Computed values

* Ti_1 on Cu(111): r²SCAN+rVV10 d_TS(ad–Cu), shortest, lowest-barrier hop 2.42 Å, perpendicular height at the transition state for the most favourable hop, referenced to the clean surface's highest atom 1.92 Å, Bader charge at the transition state for the most favourable hop 0.97 e, magnitude of the adatom's Hirshfeld spin moment at the transition state of the lowest-barrier hop 1.90 μB